crystal	symmetry	system	method	remark	ΔE vs. the undeformed cell [meV/atom]
ZrNbW4Cr2N4	No. 107	+2.4% uniaxial strain along [001], other dimensions held	PBEsol	doubtful	10.44